Calculated properties

Hydrogen interstitial at the 90-degree Si-core basal-plane Shockley partial in SiC (space group P6$_3$mc, hexagonal) (4H polytype, Burgers vector 1/3⟨1-100⟩, line along ⟨11-20⟩, glide plane (0001), core structure: glide set, with the single-period reconstruction, one defect per 12.3 Å of line) was studied in r2SCAN (remark: this method missed its lab check in Si; the clean core has a lower form, which was corrected for), where its binding energy to the dislocation (positive = attractive) at a Fermi level 0.51 eV above the VBM equals 1.52 eV and its binding energy to the dislocation (positive = attractive) at a Fermi level 2.07 eV above the VBM equals 1.21 eV.

Within dielectric-dependent r²SCAN hybrid on r²SCAN geometries, iron interstitial at the 90° Shockley partial in Si (space group Fd$\bar{3}$m, cubic) (Burgers vector 1/6⟨112⟩, line along ⟨110⟩, glide plane (111), core structure: glide set, with the single-period reconstruction, one defect per 15.4 Å of line) (remark: the same calculation in r2SCAN missed its lab check; for the charge and state that HSE06 prefers; the clean core has a lower form, which was corrected for) is found to have an E$_b$ to the dislocation (q = +1, E$_b$ > 0 attractive) of 0.27 eV.

Within dielectric-dependent r²SCAN hybrid on r²SCAN geometries, N on As's site at the As core of the Lomer edge dislocation in GaAs (space group F-43m) (Burgers vector 1/2⟨110⟩, line along ⟨110⟩, glide plane (001), core structure: 5/7 ring, one defect per 16.0 Å of line) (remark: the same calculation in r2SCAN missed its lab check in Si; the crystal between the cell's cores is strongly sheared) is found to have an E$_b$ to the dislocation (q = 0, E$_b$ > 0 attractive) of 1.82 eV.